Calculated properties

| formula | symmetry | theory | CIE L* | CIELAB red-green coordinate a* | colour coordinate b* | C*_ab |
|---|---|---|---|---|---|---|
| RuO3 (ruthenium trioxide) | No. 182 | r2SCAN meta-GGA | 76 | 4 | -5 | 7 |
| Mg3Ir | P63cm | r2SCAN meta-GGA | 80 | -1 | 1 | 1 |
| Nb5Ag | No. 65 | r2SCAN meta-GGA | 84 | 0.00 | 6 | 6 |
| MgAg4Bi | No. 216 | r2SCAN meta-GGA | 84 | -2 | 6 | 6 |
| Y2NbIr3 | No. 194 | r2SCAN meta-GGA | 78 | 1 | 0.00 | 2 |
| RbMo3Se3 | No. 176 | r2SCAN meta-GGA | 67 | 0.00 | -5 | 5 |
| La3Au4Ge4 | C2/m | r2SCAN meta-GGA | 75 | 1 | 2 | 2 |
| YPdPtAg | No. 47 | r2SCAN meta-GGA | 79 | 3 | 1 | 3 |
| Hf2CuZn16 | R3m | r2SCAN meta-GGA | 80 | 0.00 | 1 | 1 |
| Lu2Ni2In | No. 127 | r2SCAN meta-GGA | 80 | -1 | 3 | 4 |
| Ba2Ag2Au4Al | No. 139 | r2SCAN meta-GGA | 78 | 1 | 1 | 1 |
| Mg4Pt15Zn | P4/mmm | r2SCAN meta-GGA | 85 | -4 | 0.00 | 4 |